First-principles data

With DFT-LDA, we obtain for a 2D form of Sn₃GeSe₄ (remark: doubtful) an ionization potential (IP) of 4.77 eV.
Calculations on a sheet of Bi2InSbTe6 (+1% biaxial strain in its plane) with rSCAN (remark: doubtful) yield an ionization potential (IP) of 5.43 eV.
Calculations on a sheet of PbBi2Te4 with DFT (PBEsol) yield an ionization potential (IP) of 5.38 eV.
With DFT-LDA, we obtain for a 2D form of Sn₂SiGeSe₈ an ionization potential (IP) of 5.81 eV.
With DFT (PBE), we obtain for a 2D form of vanadium pentoxide (+1.5% biaxial strain in its plane) an ionization potential (IP) of 8.69 eV.
Calculations on a 2D form of SrGeO₂ with WC yield an ionization potential (IP) of 3.27 eV.
With DFT (PBE), we obtain for a sheet of MoSeTe (remark: doubtful) an ionization potential (IP) of 4.79 eV.
Calculations on a 2D form of CdGeCl₆ with DFT (PBE) yield an ionization potential (IP) of 7.76 eV.
With DFT (r2SCAN), we obtain for a 2D form of Ti₂Se₃S (+4.5% biaxial strain in its plane) an ionization potential (IP) of 6.58 eV.
With DFT (PBE), we obtain for a sheet of GeBrI (+1% biaxial strain in its plane) (remark: doubtful) an ionization potential (IP) of 6.34 eV.
With DFT (PBE), we obtain for a 2D form of TiSSe (on the lattice of SnSSe) (remark: doubtful) an ionization potential (IP) of 5.78 eV.
Calculations on a 2D form of titanium disulfide with HSEsol yield an ionization potential (IP) of 6.03 eV.
Calculations on a 2D form of ZrSSe with DFT (PBEsol) yield an ionization potential (IP) of 5.83 eV.
Calculations on a 2D form of WMoSe₄ (+0.75% uniaxial strain in its plane, at right angles to a shortest lattice vector) with DFT (PBE) yield an ionization potential (IP) of 5.22 eV.
With DFT (PBEsol), we obtain for a sheet of VSeTe (-0.5% biaxial strain in its plane) an ionization potential (IP) of 5.26 eV.
With HSE06@PBE, we obtain for a 2D form of SnSb₂S₂Te₂ (+1% biaxial strain in its plane) (remark: doubtful) an ionization potential (IP) of 4.82 eV.
Calculations on a 2D form of HgGeTe₂ (+2.4% biaxial strain in its plane) with DFT (PBEsol) (remark: doubtful) yield an ionization potential (IP) of 5.10 eV.
Calculations on a sheet of Zr4SSe7 (+1.5% biaxial strain in its plane) with DFT (r2SCAN) yield an ionization potential (IP) of 6.18 eV.
With DFT-LDA, we obtain for a 2D form of SnGeTe₂ (+4% biaxial strain in its plane) (remark: doubtful) an ionization potential (IP) of 4.61 eV.
Calculations on a sheet of GaSbSeTe2 (on the lattice of InSbSeTe2) with DFT (r2SCAN) (remark: doubtful) yield an ionization potential (IP) of 5.12 eV.
With DFT (PBEsol), we obtain for a sheet of BaBi2Te4 an ionization potential (IP) of 5.71 eV.
Calculations on a sheet of W2Se3S with PW91 (remark: doubtful) yield an ionization potential (IP) of 5.30 eV.
Calculations on a 2D form of AlBN₂ with PBE0@PBE yield an ionization potential (IP) of 6.67 eV.
Calculations on a 2D form of InGaSSe (+2.4% uniaxial strain in its plane, at right angles to a shortest lattice vector) with PBEsol+D3(BJ) (remark: doubtful) yield an ionization potential (IP) of 6.03 eV.